| formula | symmetry | case | theory | remark | result |
|---|---|---|---|---|---|
| bare RuAl(110) | - | C atom (bonded to O and 2 C, and to Ru of the surface; one of 2 alike) of intact adsorbed hexafluoroacetylacetone (enol), coverage 1.00 per nm² | RPBE ΔSCF on r2SCAN+rVV10 geometries | not checked against measurements | core-level C 1s binding-energy shift (relative to C bonded to O and 2 C in gaseous Hhfac, 1.31, 1.36 and 1.52 Å from its heavy neighbours, after adding the adsorbate-free surface's work function) -3.68 eV |
| a-SiO2 (normal density, bond-switching model) | - | one CO2 molecule, in the ring of 8 Si and 8 O atoms forming one cell's bottleneck, centred 2.42 Å from the nearest atom of the undisturbed network, closest approach 2.63 Å (O to O) | transition-state theory on r2SCAN+rVV10 | not checked against measurements; the glass is a bond-switching model; uncertain by an order of magnitude or more; a real film may be far more permeable | log10 of that cell's dilute-gas permeability in mol/(m s Pa) at 200 °C -16.7; log10 of that cell's dilute-gas permeability in mol/(m s Pa) at 400 °C -16.3; log10 of that cell's dilute-gas permeability in mol/(m s Pa) at 900 °C -15.7 |
| hydrolytic scission of the Si–N linkage of Si(NH2)2(OH)-NHSiH3, a molecular model of silicon nitride, facilitated by F⁻ in aqueous medium | - | 3 added explicit waters, c(etchant) = 1 mol/L, along the associative path | ωB97M-V/SMD//B3LYP-D4 | this method missed its lab check | Gibbs free energy of the fourth intermediate (adduct) relative to the separated reactants at 25 °C 23.6 kJ mol⁻¹; G_rel of the 5th TS (Si-N bond scission, T = 25 °C, referenced to separated reactants) 42.7 kJ mol⁻¹; relative free energy of the product complex (PC) at 25 °C, with the sum of the isolated reactants set to zero -8.9 kJ mol⁻¹ |
| θ-aluminum(III) oxide | - | V_O-V_Al pair, charge +2, spin 3/2, on the Al site with 4 O at a mean 1.77 Å and the O site with 3 Al at a mean 1.83 Å, about Cs symmetry, nucleus: O with 3 Al at 1.79 to 1.94 Å, 4.77 Å from the atom with the most spin, mean of 2 alike | HSE06 | the ground state is unsure | p-projected spin magnetization within the atom's PAW sphere 0.386 electrons |
| a-InZnO (In:Zn = 1:3) | - | O atom (neighbours Zn at 1.96 Å (which has 4 O), Zn at 2.01 Å (4 O), Zn at 2.12 Å (5 O), In at 2.21 Å (6 O); H at 2.19 Å; 2.19 Å from the defect) at interstitial H (charge 0; as H on metal; nearest metals Zn at 1.9 Å, Zn at 2.2 Å, Zn at 2.7 Å, Zn at 2.7 Å and Zn at 2.9 Å) | HSE06 on r2SCAN geometries | a learned potential made the glass; this form is never the stable one in HSE06 | s-like net spin within the atom's PAW radius 0.008 electrons; p-projected spin density integrated over the atomic PAW sphere 0.131 electrons |
| single ruthenium adatom at a close-packed step of Ta(110) | - | - | RPBE | the same calculation in r2SCAN+rVV10 missed its lab check on metal adatoms | adsorption energy at the base of the step, with respect to an isolated atom (negative means binding) -6.842 eV |
| monoclinic hafnium(IV) oxide | No. 14 | Hf_i, net magnetization 0 μB (q = +2), 1 μB (q = +1) | HSE06 | a lower electronic state was found; such values missed their lab check | relaxation energy in charge state +2, from the equilibrium geometry of charge state +1 0.80 eV; Huang-Rhys parameter for charge state +2, from the relaxed geometry of charge state +1 23; effective mode energy in charge state +2, one-dimensional +2/+1 configuration coordinate 27 meV; relaxation energy in charge state +1, from the equilibrium geometry of charge state +2 0.78 eV; Huang-Rhys parameter for charge state +1, from the relaxed geometry of charge state +2 22; effective mode energy in charge state +1, one-dimensional +2/+1 configuration coordinate 27 meV |
| WC-type tantalum(III) nitride | - | Re_Ta | r2SCAN | not checked against measurements | lowest principal elastic dipole moment (positive sign: defect expands the lattice) -6.2 eV; intermediate principal elastic dipole component (sign convention: positive = expansive) -4.4 eV; largest eigenvalue of the defect force-dipole tensor (positive when the defect expands the lattice) -4.4 eV |
| a-InGaZnO4 | - | Ga atom (bonded to 5 O; 2.54 Å from the defect) at an O vacancy holding two H (charge +2; as one H on metal and a hydroxyl; the missing O was bonded to 3 In and 1 Zn; nearest metals In at 2.0 Å, In at 2.3 Å, In at 2.4 Å, Zn at 2.4 Å and Zn at 3.0 Å) | r2SCAN | such values missed their lab check; a learned potential made the glass | gallium-71 quadrupolar coupling C_Q 9.2 MHz; asymmetry parameter of the nuclear quadrupole interaction 0.69 |
| Si(111), with one H on each top Si atom | - | band of the symmetric Mo-O stretch of O bonded to Mo (one mode per cell) at the reacting site after the step Si-H* + MoO2Cl2 → Si-MoO2Cl* + HCl, 1.2 nm² cell | r2SCAN+rVV10 | not checked against measurements; this method's intensities are noisy on Si and Ge, and weak ones by twofold or more; the product may have lower forms | IR band intensity per simulation cell (electric field along the surface normal) 17 km/mol |
| molybdenum | No. 229 | one phosphorus atom captured by a single vacancy, equilibrated vacancies, P_PH3 = P_H2 = 1 bar, provided no compound phase forms | r2SCAN+rVV10 on rescaled r2SCAN geometries | not checked against measurements; beyond the dilute limit, so only a formal value | log10 of the equilibrium concentration of dissolved P in atoms per host atom at 100 °C 4.5; log10 of the equilibrium concentration of dissolved P in atoms per host atom at 400 °C 3.2; log10 of the equilibrium concentration of dissolved P in atoms per host atom at 800 °C 2.8 |
| Ru(CH3NC(CH3)NCH2) adsorbed on Ru/Si-terminated CsCl-type RuSi(110) | - | - | rev-vdW-DF2 | this method missed its lab check | formation energy ΔEf with respect to solid ruthenium and gaseous CH4, NH3 and H2 4.96 eV |
| a free-standing (001) film of 6 cation layers cut from tetragonal (P42/nmc) Hf0.5Zr0.5O2 | - | indexed on a 3.6 × 3.6 × 5.2 Å cell, Hf and Zr in alternate planes, with 2 NH3 taken up on each face per 26 Å² cell | one-shot HSE06 on r2SCAN+rVV10 orbitals and geometries | this method missed its lab check; it may have no barrier to the lower form; sensitive to the arrangement of H; only metastable; the k-mesh can miss a band edge | ionisation energy from the bulk band edge (mean of both faces) 5.39 eV |
| ligand redistribution Si(CH3)4(g) + AlH3(g) → SiH(CH3)3(g) + AlH2(CH3)(g) | - | - | PBE0-D3(BJ)//ωB97X-D3(BJ) | not checked against measurements | H(products) − H(reactants) at 298 K 1.5 kJ mol⁻¹ |
| B33 HfNi | Cmcm | r2SCAN structure, axes a < c < b | LAK | - | specific Sharvin conductance, (001) plane 0.443 ×10¹⁵ S/m²; specific Sharvin conductance, (100) plane 0.600 ×10¹⁵ S/m²; specific Sharvin conductance, (010) plane 0.514 ×10¹⁵ S/m²; specific Sharvin conductance, (110) plane 0.594 ×10¹⁵ S/m²; specific Sharvin conductance, (101) plane 0.587 ×10¹⁵ S/m²; specific Sharvin conductance, (011) plane 0.466 ×10¹⁵ S/m² |
| an isolated pair of neutral Mg and Ge atoms | - | lowest electronic state found, head-on collision, by centre-of-mass energy | scalar-relativistic r2SCAN | not checked against measurements | apsis of the collision at 1000 eV 0.4556 angstrom; apsis of the collision at 3000 eV 0.3018 angstrom |